| Crystal | Symmetry | Method | Remark | Energy difference ΔE with respect to the I-4 ordered configuration [meV/atom] |
|---|---|---|---|---|
| In2YAlN4 | P1, no. 1 | r2SCAN | - | -4.361 |
| NaLiGa2Te4 | I-42m, no. 121 | PBEsol | - | 41.80 |
| CdIn2Se4 | Fmm2 | PET-MAD-S 1.6 (machine-learned potential) | - | 3.382 |
| MgGePb2N4 | Aem2, no. 39 | r2SCAN | doubtful: it includes the strain energy of another functional's geometry | 15.99 |
| Ag2GaAlS4 | Ama2 | optB88-vdW | doubtful: it includes the strain energy of another functional's geometry | 94.08 |
| Ag2InGaTe4 | Fmm2, no. 42 | SevenNet-l3i5 (machine-learned potential) | - | 5.509 |
| MgAg2SiTe4 | Ama2, no. 40 | PBEsol | - | 96.73 |
| ZnGa2Se4 | Aem2 | PBE+D3(BJ) | - | 11.32 |
| Be2SnSiN4 | I-42m, no. 121 | vdW-DF | doubtful: it includes the strain energy of another functional's geometry | -21.20 |
| Ag2PbGeS4 | Ama2 | PBE | doubtful: it includes the strain energy of another functional's geometry | 70.38 |
| Zn4SSe2Te | Aem2 | PBEsol | doubtful: it includes the strain energy of another functional's geometry | 1.004 |
| In2GaAlN4 | Ama2, no. 40 | GFN1-xTB (tight binding) | - | 24.36 |
| Ag2CdSiSe4 | Aem2, no. 39 | RPBE | doubtful: it includes the strain energy of another functional's geometry | 5.702 |
| SrCaZrTiO6 | P4/n, no. 85 | rigid-ion Morse (force field) | - | 0.354 |
| Ga4NPAs2 | Aem2 | PET-OMAD-S+D3(BJ) (machine-learned potential) | - | 0.008 |
| CdIn2Te4 | P1 | r2SCAN | - | 12.44 |